Calculations on a Ge-on-Sb substitution (GeSb) in tetragonal indium aluminum antimonide InAlSb2 (P-4m2) (1/16 substitution) with GGA-PBEsol (remark: doubtful: it includes the strain energy of another functional's geometry) yield a substitution energy of 0.64 eV.
Calculations on S substituting for B (site 2 of 2) in ScNbB4 (Pmmm) (1 in 16) with GGA-PBE yield a substitution energy of 3.76 eV.
Calculations on a S-on-N substitution (SN) (site 1 of 4) in alpha-Si3N4 (P31c) (1/16 substitution) with GGA-PBEsol yield a substitution energy of 5.52 eV.
Calculations on a Sn-on-Sb substitution (SnSb) in rhombohedral Al2 As1 Sb1 (R3m) (1/7 substitution) with DFT-LDA (remark: doubtful: it includes the strain energy of another functional's geometry) yield a substitution energy of 1.16 eV.
With GGA-PBE, we obtain for Mo substituting for V (8-fold site) in V5Si3 (P63/mcm) (1 in 20) a substitution energy of 0.62 eV.
With GGA-PBEsol, we obtain for P substituting for C in NbMoCN (P63mc) (1 in 8) (remark: doubtful: it includes the strain energy of another functional's geometry) a substitution energy of 0.56 eV.
With PBE+D3, we obtain for Ge substituting for Si in 1H-CaAlSi (P-6m2) (1 in 8) a substitution energy of -0.17 eV.
Calculations on a Ge-on-Si substitution (GeSi) (site 3 of 3) in trigonal C2 Pb1 Si1 (P3m1) (1/12 substitution) with PET-MAD-S 1.6 (machine-learned potential) yield a substitution energy of 0.84 eV.
Calculations on a Hg-on-Cd substitution (HgCd) in tetragonal Cd1 Ga2 Ge1 N4 (I-4) (+1.5% biaxial strain in the (001) plane, 1/4 doping) with AM05 (remark: doubtful: it includes the strain energy of another functional's geometry) yield a substitution energy of 0.63 eV.
With optB86b-vdW, we obtain for Hf substituting for Ti in Ti (Fm-3m) (1 in 27) (remark: doubtful: it includes the strain energy of another functional's geometry) a substitution energy of 0.21 eV.
With PBE+D3(BJ), we obtain for a N-on-Se substitution (NSe) (next to 3 Mo) in trigonal Mo1 S2 Se2 W1 (P3m1) (1/8 substitution) a substitution energy of 1.25 eV.
With GGA-PBEsol, we obtain for a Fe-on-Pd substitution (FePd) (next to 4 Au and 8 Pd) in tetragonal Mg-Pd-Au compound MgPd6Au (P4/mmm) (1/24 substitution) a substitution energy of 0.15 eV.